Calculated properties

r2SCAN+rVV10 predicts that wurtzite ZnO doped with 33.3% Mg on the cation sites ((0001)-oriented film at +2% biaxial strain, single Zn$_{32}$Mg$_{16}$O$_{48}$ special quasirandom structure) has a V per cation of 23.77 Å³, a ratio of lattice constants c/a of 1.523, a mean wurtzite internal parameter u of 0.3954 and a mean in-plane stress (tensile positive) of 3.8 GPa.
r2SCAN+rVV10 gives zinc blende Al0.67Sc0.33N with Lu on 2.08% of the cation sites (stress-free, one quasi-random Al31Sc16LuN48 cell) a V per cation of 23.49 Å³.
r2SCAN+rVV10 gives HfO$_{2}$ in the polar orthorhombic Pca2_1 phase ((011)-oriented film under +1% epitaxial (biaxial) strain, coherent polarization switching through the tetragonal phase) (remark: the tetragonal structure is no minimum here, so the path may pass by others) a saddle-point volume per cation site of 33.63 Å³ and a calculated band gap (at the transition state) of 5.26 eV.
r2SCAN+rVV10 gives wurtzite GaN doped with 8.33% Y on the cation sites (ε = -2% (biaxial), (0001) film, Ga$_{44}$Y$_{4}$N$_{48}$ SQS supercell, collective wurtzite-to-wurtzite inversion via the layered-hexagonal geometry) a saddle-point volume per cation site of 24.27 Å³, a saddle-point c/a ratio of 1.765 and a calculated band gap (at the transition state) of 2.20 eV.
r2SCAN+rVV10 predicts that wurtzite Al0.75Sc0.25N with Ga on 8.33% of the cation sites ((0001) film at 0% biaxial strain, one quasi-random Al32Sc12Ga4N48 cell, uniform polarization reversal through the layered hexagonal structure) has a saddle-point volume per cation site of 20.29 Å³, a saddle-point c/a ratio of 1.399 and a calculated band gap (at the transition state) of 2.13 eV.
r2SCAN+rVV10 gives layered hexagonal (held flat) AlN with Y on 25% of the cation sites (stress-free, one quasi-random Al36Y12N48 cell) a V per cation of 23.08 Å³ and a ratio of lattice constants c/a of 1.293.
r2SCAN+rVV10 gives polar o-ZrO$_{2}$ with 6.25% of the cations replaced by Ce (Zr$_{30}$Ce$_{2}$O$_{64}$ SQS supercell, one configuration, matched to the polar phase's (111) plane at -3% biaxial strain, own lowest-energy orientation) a V per cation of 33.28 Å³ and a mean in-plane stress (tensile positive) of -12.4 GPa.
r2SCAN+rVV10 predicts that wurtzite GaN doped with 50% Sc on the cation sites (ε = -1% (biaxial), (0001) film, Ga$_{24}$Sc$_{24}$N$_{48}$ SQS supercell, collective wurtzite-to-wurtzite inversion via the layered-hexagonal geometry) has a saddle-point volume per cation site of 23.12 Å³, a saddle-point c/a ratio of 1.421 and a calculated band gap (at the transition state) of 1.83 eV.